Computed values

Within HSE06, Hf on Al's site in alpha-Al2O3 (R-3c) (charge -1) is found to have a distance from Hf to O (the 3 nearest O) of 2.01 Å, a stretching force constant between Hf and O (the 3 nearest O) of 13.3 eV/Å², a distance from Hf to O (the 4th to 6th nearest O) of 2.20 Å and a stretching force constant between Hf and O (the 4th to 6th nearest O) of 4.8 eV/Å².